Calculated properties

gaseous Sc(SMe)3, name: tris(methanethiolato)scandium
functional: ωB97X-D3(BJ)
energy of zero-point vibrations: 3.203 eV

gaseous RhCp(CO)(thf)⁺, doublet, cation of: carbonyl(cyclopentadienyl)(tetrahydrofuran)rhodium
functional: ωB97X-D3(BJ)
energy of zero-point vibrations: 5.814 eV

gaseous Zr(OMe)4(OMe2), name: (dimethyl ether)tetramethoxozirconium
functional: ωB97X-D3(BJ)
energy of zero-point vibrations: 6.767 eV

gaseous Y(iPr-fmd)3, name: tris(N,N'-diisopropylformamidinato)yttrium
functional: ωB97X-D3(BJ)
energy of zero-point vibrations: 17.738 eV

gaseous Cu(acac)(thf), name: (acetylacetonato)(tetrahydrofuran)copper
functional: ωB97X-D3(BJ)
energy of zero-point vibrations: 6.326 eV

gaseous La(NH2)(OEt)2⁺, doublet, cation of: amidodiethoxolanthanum
functional: ωB97X-D3(BJ)
energy of zero-point vibrations: 4.433 eV

gaseous Mg(OiPr)2⁻, doublet, anion of: diisopropoxomagnesium
functional: ωB97X-D3(BJ)
energy of zero-point vibrations: 5.291 eV

gaseous CuCl(NMe3)⁻, doublet, in loosely held pieces, anion of: chloro(trimethylamine)copper
functional: ωB97X-D3(BJ)
remark: the ion is at best metastable
energy of zero-point vibrations: 3.329 eV

gaseous CoCp(PMe3), name: (cyclopentadienyl)(trimethylphosphine)cobalt
functional: ωB97X-D3(BJ)
energy of zero-point vibrations: 5.429 eV